According to DFT-r2SCAN, GdOs4Sb12 in Im-3 has an E_f of -0.19 eV per atom.
According to r2SCAN+rVV10, Ca2 In1 Pd2 in C2/c, No. 15 has an E_f of -0.75 eV per atom.
At the DFT-HSE06 level, Be1 Se3 Zn2 in Imm2, No. 44 shows a volume per atom of 20.9 Å^3/atom.
At the DFT-r2SCAN level, Ir1 Rh1 Sc2 in P4/mmm, No. 123 shows a resistivity ρ at 300 K of 5.2 micro-ohm cm.